First-principles data

* orthorhombic Sn5Ge11 (tin germanide) (space group Pmm2, no. 25), arsenic substitutional on germanium (site 3 of 7), 4.55% As substitution: RPBE+D3 density of states within about 0.4 eV of the Fermi energy 0.121 states/eV per atom
* trigonal Ag5Pb2O6 (silver lead oxide) (space group P-31m, no. 162), gallium substitutional on lead, 1-in-4 replacement: PBEsol density of states within about 0.4 eV of the Fermi energy 0.077 states/eV per atom
* rhombohedral Si3C2 (space group R-3m, no. 166): PBE density of states within about 0.4 eV of the Fermi energy 0.149 states/eV per atom
* Cr2AlB2 (space group Cmmm): LDA density of states within about 0.4 eV of the Fermi energy 0.512 states/eV per atom
* TiNbCo4 (space group F-43m), neutral Nb vacancy, 24-atom cell: r2SCAN (remark: doubtful) density of states within about 0.4 eV of the Fermi energy 1.137 states/eV per atom, electron spin polarization in an energy window around E_F -25.55 %, M_tot per cell 19.32 μB, largest on-site spin moment 1.642 μB
* hexagonal Nb5C2N3 (space group P-6m2, no. 187), neutral niobium vacancy (next to 6 C), 40 atoms/cell: PBE density of states within about 0.4 eV of the Fermi energy 0.352 states/eV per atom
* rhombohedral SiSn (space group R3m, no. 160), gallium substitutional on silicon (site 5 of 5), 6.67% Ga substitution: PBE density of states within about 0.4 eV of the Fermi energy 0.188 states/eV per atom
* monoclinic intermetallic AuSn4 (space group C2/c, no. 15), neutral interstitial hydrogen, 30 atoms/cell: r2SCAN+SOC density of states within about 0.4 eV of the Fermi energy 0.354 states/eV per atom
* ZrTiPd2Si4 (space group Pm): r2SCAN density of states within about 0.4 eV of the Fermi energy 0.334 states/eV per atom
* orthorhombic Hf3ZrGe4Si4 (space group C222, no. 21): PBE density of states within about 0.4 eV of the Fermi energy 0.312 states/eV per atom
* hcp aluminum: rSCAN density of states within about 0.4 eV of the Fermi energy 0.385 states/eV per atom
* beta-diniobium nitride (space group P-31m, no. 162), bismuth substitutional on niobium, 1-in-18 replacement: PBE density of states within about 0.4 eV of the Fermi energy 0.460 states/eV per atom
* HgIn2 (space group I4/mmm), Cd substituting for In, 5.56% Cd: PBE+D3(BJ) density of states within about 0.4 eV of the Fermi energy 0.388 states/eV per atom
* hexagonal intermetallic NaIn2 (space group P6/mmm, no. 191), neutral sodium vacancy, 36 atoms/cell: WC density of states within about 0.4 eV of the Fermi energy 0.416 states/eV per atom
* orthorhombic Ta3W2C5 (tantalum tungsten carbide) (space group Immm, no. 71): PBEsol density of states within about 0.4 eV of the Fermi energy 0.386 states/eV per atom
* Ta5Ge3 (space group I4/mcm), As substituting for Ge (10-fold site), 16.7% As: PBE density of states within about 0.4 eV of the Fermi energy 0.446 states/eV per atom